DFT results

Crystal; Symmetry; Case; Method; Remark; Result; experiment
Zn2SeS; #29; -; r2SCAN+rVV10; -; formation energy -0.89 eV per atom; -
Mn4Rh2IrPt; #139; (110)-oriented surface; DFT (r2SCAN); -; surface energy 2.28 J/m²; -
Ta2Co3Si; P63/mmc; -; DFT (r2SCAN); -; calculated band gap 0.00 eV; -
MoReOs6; P-6m2; -; DFT (r2SCAN); -; net magnetic moment 0.00 μB per atom; -
Sb4As2Te3; P-1; -; r2SCAN+rVV10; -; "density 6.18 g/cm³; energy above competing phases 13 meV/atom; cohesive energy 2.82 eV/atom; states at Fermi level 0.03 per eV per atom"; -
MoZn5; #65; -; r2SCAN+DMFT at 600 K with a fixed double counting, paramagnetic; -; "paramagnet's gap by DMFT 0.0 eV; mass enhancement by DMFT 1.10; electronic heat capacity coefficient γ by DMFT, per formula unit 5.7 mJ/(mol K²); largest instantaneous local moment along one axis by DMFT 1.64 μB; paramagnet's largest lasting local moment along one axis by DMFT 0.10 μB"; -
La8Ir5Cu; I-4; -; DFT (r2SCAN); -; "shear modulus 17 GPa; Young's modulus 47 GPa"; -
Hf2Sb; #58; -; DFT (r2SCAN); -; formation energy -0.53 eV per atom; -
Gd2Nb2O7; #227; -; r2SCANh; -; formation energy -3.28 eV per atom; -
AgMn2AlTe4; #82; (110)-oriented surface; r2SCAN+rVV10; may be polar; surface energy 0.53 J/m²; -
Ta2NiH3; #9; -; the RPA on the volume (on r2SCAN's orbitals); -; volume by the RPA 8.79 Å³ per atom; -
Ti2Ni3As4; #164; -; r2SCAN+rVV10; -; formation energy -0.62 eV per atom; -
Cr2OsO6; P42/mnm; -; DFT (r2SCAN); -; formation energy -1.88 eV per atom; -
Ti4Ta2C5; C2/m; -; r2SCAN+DMFT at 600 K with a fixed double counting, paramagnetic; -; "paramagnet's gap by DMFT 0.0 eV; mass enhancement by DMFT 1.08; electronic heat capacity coefficient γ by DMFT, per formula unit 8.3 mJ/(mol K²); largest instantaneous local moment along one axis by DMFT 1.51 μB; paramagnet's largest lasting local moment along one axis by DMFT 0.04 μB"; -
La2MoO6; P-1; (01-1) surface; DFT (r2SCAN); -; surface energy 0.35 J/m²; -
Sr3CaMn2W2O12; #1; -; r2SCAN+U; -; net magnetic moment 0.00 μB per atom; -
NaCuNi3O8; #166; -; r2SCAN+U; -; bulk modulus 66 GPa; -
LiB3C3N2; #62; -; SCAN; -; formation energy -0.71 eV per atom; -
SiSe3; #9; -; r2SCAN+rVV10; -; calculated band gap 1.75 eV; -
CrV3O7; #2; -; r2SCAN+U fit to orders; -; "Curie-Weiss temperature by the fit to orders 81 K; mean-field Curie temperature by the fit to orders 198 K"; -
Ca3Al2As4; #15; -; r2SCAN+rVV10; -; "density 3.66 g/cm³; energy above competing phases -23 meV/atom; cohesive energy 4.08 eV/atom"; density = 3.71 g/cm³ (X-ray density, X-ray diffraction)
Ti5V2N8; #139; -; DFT (r2SCAN); -; calculated band gap 0.00 eV; -
TaZn; P4/nmm; -; DFT (r2SCAN); -; volume 15.9 Å³ per atom; -
AgZn5C3; P3; -; DFT (r2SCAN); -; net magnetic moment 0.00 μB per atom; -